gaseous Ru(EtCp)(dmpd), name: (2,4-dimethylpentadienyl)(ethylcyclopentadienyl)ruthenium (DER)
functional: ωB97M-V//ωB97X-D3(BJ)
remark: the ion is at best metastable
Ru 4d share of the extra electron's orbital in the rearranged anion: 49 %
C 2p share of the extra electron's orbital in the rearranged anion: 38 %
Ru 5s share of the extra electron's orbital in the rearranged anion: 5 %
root-mean-square radius of the extra electron's orbital in the rearranged anion: 2.0 Å

gaseous LaF2, name: lanthanum difluoride
functional: ωB97M-V without VV10//ωB97X-D3(BJ)
remark: not checked against measurements
mean static electronic polarizability: 21.9 Å³

(21-30)-plane 180° domain wall of wz-Zn0.667Mg0.333O, IDB*-type boundary kinked every 2½ cells, advancing by displacement of its kinks, a single 216-site random arrangement
functional: r²SCAN+rVV10
remark: not checked against measurements
wall energy: 190 mJ/m²

surface reaction BHN(CH3)2_ads → N(CH3)2_ads + BH_ads over Mo(110)
functional: RPBE//rev-vdW-DF2
remark: not checked against measurements
reaction energy (each species adsorbed separately): 0.57 eV

first transition state of the Si-N bond-breaking wet-etch reaction between aqueous H3PO4 and Si(NHSiH3)3-NH2 (SiN_x cluster model), 3 further explicit waters, etchant at 1 mol/L, associative path; at this point: Si-O forms
functional: B3LYP-D4/C-PCM
Si-N distance (bond to the leaving group): 1.884 Å
magnitude of the imaginary frequency: 36 cm-1
Si-O distance (forming bond): 2.875 Å
angle between the forming bond and the bond to the leaving group: 172 degrees

α-quartz SiO2 in P3221, interstitial K, net spin 1 μB at charge 0 and 0 μB at charge -1, in a metastable form at charge 0
functional: r2SCAN
remark: one charge is never the lowest (negative U); such values missed their lab check
emission width at 0 K (hole capture at charge -1): 0.62 eV

zinc-blende GeSi in F-43m, interstitial C, with the pure elements as reservoirs
functional: HSE06
remark: a lower state may be missing; not checked against measurements
formation energy with Fermi level in mid gap: 4.17 eV
most stable charge with Fermi level in mid gap: 0.00 e
formation energy with Fermi level at valence band top (charge +1): 3.87 eV
formation energy with Fermi level at valence band top (charge 0): 4.17 eV
formation energy with Fermi level at valence band top (charge -1): 5.08 eV

a rearranged form of amorphous InGaZnO4 with OH, after replacing 0.9 OH per nm² by Cl, 1.16 nm² cell
functional: r²SCAN+rVV10
remark: one patch of a glass that a learned potential made
mean Bader charge (added Cl bonded to 1 In): -0.67 e
mean Cl-In bond length (added Cl bonded to 1 In): 2.411 Å

gas-phase reaction TiCl4(OMe2) → TiCl4 + Me2O
functional: a collision-limit estimate on CCSD(T)//PBE0-D3(BJ)
remark: not checked against measurements
log10 of an upper bound on the high-pressure rate constant in s⁻¹ (200 °C): 12.9

tetragonal (P4mm) BaTiO3(001) sandwiched between RuO2-terminated SrRuO3(001) electrodes under short-circuit conditions, 25 cation planes thick, ending in BaO, cubic perovskite SrRuO3 strained to fit the film, abrupt single-domain model, planes counted from the interface that the polarization points away from
functional: r²SCAN+rVV10
remark: not checked against measurements
out-of-plane polar cation-anion offset in cation plane 13: 0.09 Å
out-of-plane polar cation-anion offset in cation plane 14: 0.11 Å
out-of-plane polar cation-anion offset in cation plane 15: 0.09 Å
out-of-plane polar cation-anion offset in cation plane 16: 0.11 Å
out-of-plane polar cation-anion offset in cation plane 17: 0.09 Å
out-of-plane polar cation-anion offset in cation plane 18: 0.11 Å

wurtzite AlN with Zn on 16.7% of the cation sites and Zr on 16.7% of the cation sites, (0001) film at -2% biaxial strain, one quasi-random Al32Zn8Zr8N48 cell
functional: PBEsol
remark: the same calculation in r2SCAN+rVV10 missed its lab check
electromechanical coupling kt²: 7.4 %

Sn2 cluster on H-terminated Si(111) (one H per top Si atom), putative global minimum, unreacted with the surface
functional: PBEsol
remark: the same calculation in r2SCAN+rVV10 missed its lab check; rests on an intact structure that is metastable against reacting with the surface; the program warned about an electronic state
binding energy per atom against free atoms (positive if bound): 1.91 eV

amorphous multicomponent oxide with In, Ga and Zn cations in a mole ratio of 4:2:3, O atom (neighbours Zn at 1.97 Å (which has 5 O), In at 2.10 Å (6 O), Ga at 2.14 Å (5 O), In at 2.23 Å (6 O)), undefected host, quenched structure no. 2, broadening width 1 eV, energies corrected to reproduce the experimental peak in ZnO
functional: r²SCAN with half a core hole
remark: such values missed their lab check; a learned potential made the glass
onset of the O K-edge absorption (where the cross-section reaches 0.25 Mb): 531.66 eV
centroid of the O K-edge absorption (over 528 to 548 eV): 538.59 eV
peak energy of the O K-edge absorption (1st of 2 peaks): 534.9 eV
peak energy of the O K-edge absorption (2nd of 2 peaks): 538.7 eV

surface reaction Ir(C2H4)2_ads → Ir(C2H4)_ads + C2H4_ads over Ir(211)
functional: optB88-vdW//rev-vdW-DF2
remark: the same calculation in rev-vdW-DF2 missed its lab check
activation barrier from the adsorbed reactant: 0.15 eV

I + Pt system (two neutral atoms in free space), putative electronic ground state
functional: scalar-relativistic r²SCAN
highest occupied orbital energy (0.9 Å apart): -1.71 eV
highest occupied orbital energy (1 Å apart): -2.60 eV
highest occupied orbital energy (1.1 Å apart): -4.86 eV
highest occupied orbital energy (1.2 Å apart): -6.00 eV
highest occupied orbital energy (1.3 Å apart): -5.50 eV
highest occupied orbital energy (1.4 Å apart): -5.26 eV

gas-phase dissociative ionization e⁻ + GeH2(PMe3) → GeH2⁺ (as loosely held pieces) + PMe3 + 2 e⁻
functional: CCSD(T)//ωB97X-D3(BJ)
remark: not checked against measurements
thermochemical threshold energy at 0 K: 10.32 eV

In-Ga-O in the amorphous phase (In:Ga at. ratio 2:1), In atom (bonded to 5 O; to 6 O without the defect; 2.81 Å from the defect) at interstitial H (charge +1; as a hydroxyl; nearest metals Ga at 2.4 Å, In at 2.4 Å, Ga at 2.6 Å, Ga at 2.6 Å and In at 2.8 Å)
functional: HSE06 on r²SCAN geometries
remark: such values missed their lab check, which had only other elements; a learned potential made the glass; includes a lasting rearrangement of the glass
quadrupole coupling C_Q of ¹¹⁵In: -269 MHz

InGaZnO4 (R3m) with [Zr_Ga] = 4.9×10²⁰ cm⁻³ (4% of all Ga sites), crystal with separate Ga and Zn layers, neutral dopants in a periodic supercell, undoped r2SCAN lattice parameters, without SOC
functional: r2SCAN
remark: the same calculation in HSE06 missed its lab check
Fermi level above the valence band edge: 2.556 eV
rise of the absorption edge: 0.814 eV
optical effective mass of the electrons: 0.360 m_e
unscreened plasma energy: 1.37 eV

SiC in P63mc, hexagonal, substitutional B on the C site at the (5,3) triple Shockley stacking fault on the (0001) plane, 4H, Zhdanov sequence running toward the Si face, q = -1, with respect to the same defect at the bulk cubic site on the polar fault's low-energy side
functional: PBEsol on rescaled r²SCAN geometries (VASP)
remark: not checked against measurements; uncertain by about 0.01 eV from the potential step across the fault
site energy (0.9 Å from the fault's middle towards the cation face, in cubic stacking): 0.070 eV
site energy (1.6 Å from the fault's middle towards the anion face, in cubic stacking): 0.168 eV

surface reaction Al(CH3)3Cl(ads) + WCl5(ads) → Al(CH3)2Cl(ads) + W(CH3)Cl5(ads) on W(110)
functional: rev-vdW-DF2
remark: this method puts whole depositions too far uphill; a bond is so stretched that an adsorbate may be little more than its pieces
reaction energy (each species adsorbed separately): 3.05 eV

the gas-phase dissociative ionization e⁻ + Co(SiCl3)(CO) → Co(SiCl3) + CO⁺ + 2 e⁻
functional: r²SCAN-D4//ωB97X-D3(BJ)
remark: not checked against measurements
thermochemical threshold energy at 0 K: 15.61 eV

alpha-Ga2O3, Ta_i
functional: HSE06 + a hydrogenic model with r²SCAN's band mass
remark: a lower state may be missing; spin-orbit coupling matters here, and is left out; less sure for a partly filled d or f shell; the host's gap may be too narrow; this method missed its lab check
transition level above valence band (+3/+2): 4.48 eV
transition level below conduction band (+3/+2): 0.16 eV
transition level above valence band (+2/+1): 4.57 eV
transition level below conduction band (+2/+1): 0.07 eV
transition level above valence band (+1/0): 4.62 eV
transition level below conduction band (+1/0): 0.02 eV

the reaction cyclo[C(CH2CH3)(SiCl3)CHCHCHCH]* → (EtCp)* + SiCl3* on Ni/Si-terminated NiSi(111)
functional: r²SCAN+rVV10//rev-vdW-DF2
remark: not checked against measurements
reaction energy (each species adsorbed separately): -1.30 eV

electron-impact cracking of SnH3(OH) gas to SnH2(OH)⁺ + H + 2e⁻
functional: PBE0-D3(BJ)//ωB97X-D3(BJ)
remark: not checked against measurements
thermochemical threshold energy at 0 K: 10.51 eV